DFT results

When gaseous Ni(OH)(iPr-amd) (name: (N,N'-diisopropylacetamidinato)(hydroxo)nickel) is calculated with B2GP-PLYP-D3(BJ)//ωB97X-D3(BJ) (remark: not checked against measurements; a ground state's spin is unsure), the adiabatic ionization energy is 7.39 eV.